Q: What does HSE06 on r2SCAN geometries give for InP (F-43m) with Mg on 3.7% of the In sites (7.3×10²⁰ cm⁻³) (periodic array of neutral dopants, at the undoped r2SCAN+rVV10 lattice, no spin-orbit coupling) (remark: not checked against measurements)?
A: The dopant scattering potential for holes (rms matrix element times cell volume, between states 0.62 Å⁻¹ apart and 0.28 eV from the band edge) is 7 eV Å³.

Task: estimate the harmonic transition-state theory on rev-vdW-DF2 result for CH$_3$CH$_2$CH$_2$CH$_3$* → CH$_3$CH$_2$CH$_2$CH$_2$* + H* on Al/Ni-terminated NiAl(110) (remark: this method missed its lab check on barriers).
Answer: log10 of the forward rate constant in s⁻¹ (200 °C) -0.8, log10 of the forward rate constant in s⁻¹ (300 °C) 1.4, log10 of the forward rate constant in s⁻¹ (400 °C) 3.0, log10 of the backward rate constant in s⁻¹ (300 °C, per site at unit coverages) 7.9 and log10 of the reaction probability per collision from the gas (300 °C) -11.2

Q: What does rev-vdW-DF2 give for a 3-layer stack of MoS2 in AbA BcB CaC stacking (sites lettered from the bottom, anions in capitals, in an applied vertical field D/ε0, positive upward, atoms held fixed) (remark: not checked against measurements)?
A: The out-of-plane electronic polarizability per area over ε0 (slope of the potential step against the field) is 15.69 Å.

Q: What does r2SCAN+rVV10 give for the reaction Zr(NMe2)4 → Zr(NMe2)3* + NMe2* (Zr(NMe2)4 = tetrakis(dimethylamido)zirconium) at a full inhibitor layer of acetic acid (bound by AcOH → C2H3O2* + ½ H2; 6.7 per nm²) on bare copper(111) (1.48 nm² supercell) (remark: an unconfirmed saddle; the inhibitors move aside, over an unknown barrier)?
A: The Bader charge of the reacting Zr atom at the transition state is 2.50 e and the Bader charge of the reacting N atom at the transition state is -1.13 e.